DFT results

Task: estimate the r2SCAN meta-GGA result for BaCaPt2Ga4 (space group Amm2).
Answer: perceptual lightness L* 78, CIELAB a* 3, yellowness (b*) 8 and C* 8

Task: estimate the r2SCAN meta-GGA result for Ca3PtIn3Ge2 (space group P-62m).
Answer: perceptual lightness L* 80, CIELAB a* -4, yellowness (b*) 1 and C* 5

Q: What does r2SCAN meta-GGA give for Ba4CaB3N6 (space group Im-3m)?
A: The perceptual lightness L* is 36, the CIELAB a* is 3, the yellowness (b*) is -8 and the C* is 8.

Task: estimate the r2SCAN meta-GGA result for Ti2FePt (space group P4/mmm).
Answer: perceptual lightness L* 76, CIELAB a* 4, yellowness (b*) 4 and C* 5

Task: estimate the r2SCAN meta-GGA result for Sc4Cu2AgGa (space group R-3m).
Answer: perceptual lightness L* 70, CIELAB a* 4, yellowness (b*) 0.00 and C* 4

Task: estimate the r2SCAN meta-GGA result for LaIrAl11 (space group C2/m).
Answer: perceptual lightness L* 88, CIELAB a* 0.00, yellowness (b*) 3 and C* 3

Q: What does r2SCAN meta-GGA give for La2In3 (space group Fdd2)?
A: The perceptual lightness L* is 77, the CIELAB a* is 1, the yellowness (b*) is 0.00 and the C* is 2.

Task: estimate the r2SCAN+rVV10 result for KTlAsSe3 (space group Pmmn).
Answer: perceptual lightness L* 54, CIELAB a* 0.00, yellowness (b*) 0.00 and C* 0.00

Q: What does r2SCAN meta-GGA give for YHfZn4 (space group Pmmm)?
A: The perceptual lightness L* is 75, the CIELAB a* is 3, the yellowness (b*) is 12 and the C* is 13.

Task: estimate the r2SCAN meta-GGA result for RhPd5Zn6 (space group Cmmm).
Answer: perceptual lightness L* 78, CIELAB a* 2, yellowness (b*) 4 and C* 4

Q: What does r2SCAN meta-GGA give for TaNbFe4 (space group F-43m)?
A: The perceptual lightness L* is 82, the CIELAB a* is 0.00, the yellowness (b*) is 2 and the C* is 2.

Q: What does r2SCAN meta-GGA give for Sc2IrPt (space group Fm-3m)?
A: The perceptual lightness L* is 75, the CIELAB a* is 9, the yellowness (b*) is 31 and the C* is 32.

Task: estimate the r2SCAN meta-GGA result for MgRu2Ge (space group Cmcm).
Answer: perceptual lightness L* 80, CIELAB a* 0.00, yellowness (b*) 6 and C* 6

Task: estimate the r2SCAN meta-GGA result for Ru2Ir (space group Cm).
Answer: perceptual lightness L* 87, CIELAB a* -2, yellowness (b*) -2 and C* 3

Task: estimate the r2SCAN meta-GGA result for Al2Ti5N3 (space group R-3m).
Answer: perceptual lightness L* 77, CIELAB a* 1, yellowness (b*) -2 and C* 2

Task: estimate the r2SCAN meta-GGA result for La2Ni4Ge3Si (space group P-4m2).
Answer: perceptual lightness L* 73, CIELAB a* -3, yellowness (b*) 6 and C* 7

Task: estimate the r2SCAN meta-GGA result for Y3Rh9Sn3Si2 (space group P-62m).
Answer: perceptual lightness L* 78, CIELAB a* 0.00, yellowness (b*) 6 and C* 6

Q: What does r2SCAN meta-GGA give for MgZr2Pt2 (space group P4/mbm)?
A: The perceptual lightness L* is 78, the CIELAB a* is 1, the yellowness (b*) is 4 and the C* is 5.

Q: What does r2SCAN meta-GGA give for Ag3ZnAl6 (space group P-3m1)?
A: The perceptual lightness L* is 93, the CIELAB a* is 0.00, the yellowness (b*) is 0.00 and the C* is 0.00.

Task: estimate the r2SCAN meta-GGA result for CuAg5Zn2 (space group Amm2).
Answer: perceptual lightness L* 96, CIELAB a* -3, yellowness (b*) 14 and C* 14

Q: What does r2SCAN meta-GGA give for Y4NiAl12 (space group Im-3m)?
A: The perceptual lightness L* is 80, the CIELAB a* is 0.00, the yellowness (b*) is -1 and the C* is 1.

Task: estimate the r2SCAN+rVV10 result for Ba4RhCuZn2 (space group P-6m2).
Answer: perceptual lightness L* 77, CIELAB a* 0.00, yellowness (b*) 1 and C* 1

Task: estimate the r2SCAN meta-GGA result for CuZnSb2 (space group P-3m1).
Answer: perceptual lightness L* 85, CIELAB a* 4, yellowness (b*) 1 and C* 4

Task: estimate the r2SCAN meta-GGA result for BaPdZn (space group P6_3/mmc).
Answer: perceptual lightness L* 78, CIELAB a* -1, yellowness (b*) 8 and C* 8